1. In4P2AsSb (space group #38): SG4 (remark: doubtful: it includes the strain energy of another functional's geometry) E_form -0.1 eV atom⁻¹
2. Au3InSb2 (gold indium antimonide) (space group #139): r²SCAN E_form -0.1 eV atom⁻¹
3. Cd4S3Se (space group #8): HSE06 E_form -0.7 eV atom⁻¹
4. Pb2SeTe (space group #31): PBEsol E_form -0.4 eV atom⁻¹
5. Hf2Ta2NbC5 (hafnium tantalum niobium carbide) (space group #139): PBEsol E_form -0.8 eV atom⁻¹
6. Pt-Cu compound Pt2Cu (space group #63): r2SCAN+SOC E_form -0.1 eV atom⁻¹
7. Ti-Co-Ni compound Ti3Co2Ni (space group #15): r²SCAN E_form -0.3 eV atom⁻¹
8. Cd-Y-Pt-Cu compound Cd3Y3PtCu2 (space group #189): LDA (remark: doubtful: it includes the strain energy of another functional's geometry) E_form -0.5 eV atom⁻¹
9. TaNbC (tantalum niobium carbide) (space group #156): PET-OMAD-S (machine-learned potential) E_form -0.6 eV atom⁻¹
10. TiMnSb (titanium manganese antimonide) (space group #62): BLYP (remark: doubtful: it includes the strain energy of another functional's geometry) E_form -0.1 eV atom⁻¹
11. CoPt3Se6 (cobalt platinum selenide) (space group #148): PET-OMat-S (machine-learned potential) E_form -0.3 eV atom⁻¹
12. V-Cr compound V4Cr5 (space group #12): r²SCAN (remark: doubtful: the reference from which the result counts may be unsound) E_form 0.1 eV atom⁻¹
13. Nb-W compound NbW (space group #129): PET-OMAD-S (machine-learned potential) E_form 0.0 eV atom⁻¹
14. MgSiO3 post-perovskite: SevenNet-0 (machine-learned potential) E_form -2.6 eV atom⁻¹; vs lab value: MgSiO3 (enstatite, Pbca): formation enthalpy -3.2109 eV/atom (298 K)
15. TaMo2SeS5 (space group Cm): rev-vdW-DF2 E_form -1.0 eV atom⁻¹
16. Ta-Nb-Co compound Ta2Nb5Co6 (space group #166): PBEsol E_form -0.2 eV atom⁻¹
17. Y2C3N6 (space group #12): BEEF-vdW (remark: doubtful: it includes the strain energy of another functional's geometry) E_form -0.9 eV atom⁻¹
18. Mg2Si2P3As (space group C2): HSE06 (remark: doubtful: it includes the strain energy of another functional's geometry) E_form -0.5 eV atom⁻¹
19. W4NbS8Se2 (space group #8): r²SCAN (remark: doubtful: it includes the strain energy of another functional's geometry) E_form -0.9 eV atom⁻¹
20. U2N2Te (space group #139): PBEsol E_form -1.3 eV atom⁻¹
21. SnZrS3Se (space group #8): TM (remark: doubtful: it includes the strain energy of another functional's geometry) E_form -1.0 eV atom⁻¹
22. AlNi3Te4Br4 (space group P1): SevenNet-l3i5 (machine-learned potential) (remark: doubtful: it includes the strain energy of another functional's geometry) E_form -0.4 eV atom⁻¹
23. Au-Ag compound Au3Ag2 (space group #83): PET-OMAD-S (machine-learned potential) E_form 0.0 eV atom⁻¹
24. TiTa3Nb2Hf2C8 (space group #1): r2SCAN+SOC (remark: doubtful: it includes the strain energy of another functional's geometry) E_form -0.9 eV atom⁻¹
25. Nb3AsP2 (space group Fdd2): r²SCAN E_form -1.0 eV atom⁻¹
26. Pt5P2 (platinum phosphide) (space group #15): r²SCAN E_form -0.4 eV atom⁻¹
27. Mo2AsP2 (space group #8): r²SCAN E_form -0.5 eV atom⁻¹
28. Ca2PdO4 (calcium palladium oxide) (space group #227): N12 E_form -1.4 eV atom⁻¹
29. KRbCl2F12 (space group #148): r²SCAN E_form -1.3 eV atom⁻¹
30. AlGa3Te10 (aluminum gallium telluride) (space group #1): rVV10 (remark: doubtful: it relaxed to a cell whose proportions differ from the given one's by over 8%) E_form -0.2 eV atom⁻¹
31. Ti5NbTa2C6 (titanium niobium tantalum carbide) (space group #38): r²SCAN E_form -0.9 eV atom⁻¹
32. Hf2TiSe6 (hafnium titanium selenide) (space group #12): rev-vdW-DF2 E_form -1.3 eV atom⁻¹